First-principles data

r2SCAN meta-GGA run on Cu_Si at the CoSi₂(111)/β-Si₃N₄(0001) coincidence interface (Si-terminated CoSi₂), one solute atom per 0.49 nm², matched at 4:1 surface cells, rotated by 0°, Si3N4 strained by -1.2% and -1.2% (remark: this method missed its lab check; an idealized interface, with no sites tried inside the Si3N4; the fracture surfaces are metastable) finished: change in ideal work of separation per segregant atom, Rice-Wang thermodynamic model, segregant on the CoSi₂ fracture surface (negative if embrittling) = 0.33 eV, ΔW_sep (solute on the CoSi₂ fracture surface) = 0.11 J/m^2
PBEsol on r²SCAN+rVV10 geometries run on bulk zinc blende (F-43m) AlN (remark: not checked against measurements) finished: energy above the bulk wurtzite phase (P63mc) = 44.7 meV per cation
DFT (PBEsol) run on molybdenum disilicide (MoSi₂), step edge parallel to [11̄0] between (110) terraces, C11b structure, unreconstructed, one layer high, from the vicinal (1 1 -1) surface with terraces 7.8 Å wide, third lowest-energy edge termination in PBEsol at midway chemical potentials, whose least coordinated atom is Mo with 5 neighbours, with 1 fewer Si atom per period than the crystal and its terraces would have, for the Si atom with 7 neighbours within 3.13 Å finished: outward relaxation perpendicular to the vicinal surface relative to the bulk-terminated position = -0.09 Å, mean bond-length relaxation (d − d_bulk)/d_bulk = -1.2 %
ωB97M-V//ωB97X-D3(BJ) run on the gas-phase dissociation BH2(PH3) → BH(PH3) + H (remark: not checked against measurements) finished: bond dissociation energy at 0 K = 4.22 eV
scalar-relativistic LDA run on two-atom system of uncharged Se and Rh in free space, lowest electronic state found, relative to the separate atoms (remark: not checked against measurements) finished: two-body interaction energy at 0.3 Å separation = 9433.8 eV, two-body interaction energy at 0.35 Å separation = 6296.6 eV, two-body interaction energy at 0.4 Å separation = 4415.2 eV, two-body interaction energy at 0.45 Å separation = 3178.7 eV, two-body interaction energy at 0.5 Å separation = 2259.7 eV, two-body interaction energy at 0.6 Å separation = 1213.2 eV
HSE06 on r²SCAN geometries run on amorphous InGaZnO4 of low density (5.24 g/cm³), Ga atom (bonded to 4 O; 3.60 Å from the defect) at interstitial H (charge -1; as H on metal; nearest metals Zn at 1.7 Å, Zn at 1.8 Å, Zn at 2.9 Å, In at 3.0 Å and Ga at 3.6 Å) (remark: such values missed their lab check; a learned potential made the glass; usually not the lowest form at this charge; includes a lasting rearrangement of the glass) finished: ⁷¹Ga QCC (C_Q) = 7.5 MHz
r2SCAN meta-GGA run on the Σ5 (110)/(7-10)[001] asymmetric tilt grain boundary in rock-salt TiN (remark: not checked against measurements) finished: grain boundary energy = 2.018 J/m^2, excess volume per unit interface area = 0.86 Å
DD-RSH-CAM run on rutile GeO2 in P42/mnm, P on O's site (remark: the host's gap may be too wide; this method missed its lab check) finished: ε(3+/0) − Ev = 3.69 eV, Ec − ε(3+/0) = 1.55 eV, ε(0/-) − Ev = 4.50 eV, Ec − ε(0/-) = 0.74 eV
r²SCAN-D4/SMD//B3LYP-D4 run on the aqueous cleavage of the Si-O bond of Si(OH)3-OH by two HF, 3 further explicit waters, etchant at 1 mol/L, its parts already together, associative path (remark: this method missed its lab check) finished: free energy of activation ΔG_act (25 °C, max. rise from reactants or any prior minimum) = 49.5 kJ mol⁻¹, decadic logarithm of the Eyring–Polanyi rate per bond in s⁻¹ at 25 °C with the pre-formed etchant complex at 1 mol dm⁻³ = 4.1
r2SCAN meta-GGA run on alpha-quartz silica in P3₂21, H–O complex (Hᵢ–Oᵢ), in its lowest form at each charge (remark: not checked against measurements) finished: lowest principal value of the elastic dipole tensor for q = -1, EF = E_VBM (positive = expansive) = 2.2 eV, second-largest principal value of the elastic dipole tensor Pij at q = -1 with the Fermi level at the valence band edge (positive sign for expansion) = 6.1 eV, largest principal value of the elastic dipole tensor in charge state -1 with the Fermi level at the VBM (positive for lattice expansion) = 8.1 eV
DFT (PBEsol) run on polar orthorhombic (Pca21) HfO₂ with Ca on 3.12% of the cation sites and compensating vacancies on 1.56% of the O sites, (111) film at +1% biaxial strain, one quasi-random Hf31CaO63 cell, uniform polarization reversal with the polar and spacer layers swapping roles (remark: not checked against measurements) finished: E_reversed − E_initial (dopants fixed in place) = 14.4 meV per formula unit, Ps = ΔP/2 along the c axis = 48.6 μC cm⁻²
r²SCAN-D4//ωB97X-D3(BJ) run on gaseous PtF6 (remark: the singlet is spin-contaminated, so the true gap may be twice this; strong spin-orbit coupling is left out) finished: singlet–triplet energy difference (singlet minus triplet) = 15.9 kJ mol⁻¹